Calculated properties

According to HSE06 hybrid DFT, a calcium-for-barium substitution (CaBa) in Ba1 La1 Zn4 in P6/mmm (25% Ca doping) has a density of states within about 0.4 eV of the Fermi energy of 0.590 states/eV per atom. At the HSE06 hybrid DFT level, Sr2Pt3AuGa4 in C222 shows a density of states within about 0.4 eV of the Fermi energy of 0.378 states/eV per atom. At the DFT (PBEsol) level, a neutral Ge interstitial in Nb5Ge3 in P63/mcm (32-atom cell) shows a density of states within about 0.4 eV of the Fermi energy of 0.601 states/eV per atom. At the HISS level, an indium-for-germanium substitution (InGe) in ordered RuGe0.25Si0.75 in P4/mmm (1/4 substitution) shows a density of states within about 0.4 eV of the Fermi energy of 0.125 states/eV per atom. At the DFT-LDA level, a palladium-for-copper substitution (PdCu) (site 1 of 3) in Co6 Cu3 Ni1 in P3m1 (16.7% Pd doping) shows a density of states within about 0.4 eV of the Fermi energy of 1.095 states/eV per atom, a near-EF spin polarization of -50.17 %, a cell spin magnetic moment of 19.59 μB and a largest local spin magnetic moment μ_spin of 1.649 μB. At the r2SCAN meta-GGA level, a lead-for-bismuth substitution (PbBi) in As1 Bi1 Zr2 in P63/mmc (1/8 substitution) shows a density of states within about 0.4 eV of the Fermi energy of 0.406 states/eV per atom. According to DFT (PBEsol), Au1 Cu1 Hf2 Zn8 in Immm has a density of states within about 0.4 eV of the Fermi energy of 0.356 states/eV per atom and an excess enthalpy over a mechanical mixture of P6/mmm HfAuZn4 and P6/mmm HfCuZn4 of 2.195 meV atom⁻¹. At the optB88-vdW level, Ag1 Bi4 Cu1 Pt2 in P2/m shows a density of states within about 0.4 eV of the Fermi energy of 0.391 states/eV per atom. According to r2SCAN meta-GGA, Hf1 Nb1 Zn2 in P4/mmm has a density of states within about 0.4 eV of the Fermi energy of 0.570 states/eV per atom. At the OFR2 level, Ag3 Al1 Cu1 Ti1 in Amm2 shows a density of states within about 0.4 eV of the Fermi energy of 0.404 states/eV per atom. At the r2SCAN meta-GGA level, a neutral missing zinc atom (VZn) (site 3 of 3) in Ba2 Ga3 Si1 Zn4 in P-4m2 (supercell size: 30 atoms) shows a density of states within about 0.4 eV of the Fermi energy of 0.441 states/eV per atom. At the r2SCAN meta-GGA level, Bi6 O12 Ta1 in R-3 (remark: doubtful: the cell's symmetry or starting geometry may have kept it from a lower structure) shows a density of states within about 0.4 eV of the Fermi energy of 0.402 states/eV per atom. At the DFT-LDA level, Bi2Te3-type indium sesquitelluride in R-3m shows a density of states within about 0.4 eV of the Fermi energy of 0.393 states/eV per atom. According to r2SCAN+rVV10, a lead-for-iron substitution (PbFe) in Co1 Cr1 Fe1 O4 in Imma (1/4 substitution) (remark: not the ground state) has a density of states within about 0.4 eV of the Fermi energy of 0.220 states/eV per atom, a near-EF spin polarization of -31.91 %, a cell spin magnetic moment of 38.11 μB and a largest local spin magnetic moment μ_spin of 3.868 μB. At the SCAN level, a tin-for-magnesium substitution (SnMg) in Ga1 Mg1 Rh1 in P31m (1/9 substitution) shows a density of states within about 0.4 eV of the Fermi energy of 0.364 states/eV per atom. At the r2SCAN meta-GGA level, an iodine-for-tellurium substitution (ITe) in Mg1 Pd7 Te2 in Fmmm (1/6 substitution) shows a density of states within about 0.4 eV of the Fermi energy of 0.464 states/eV per atom.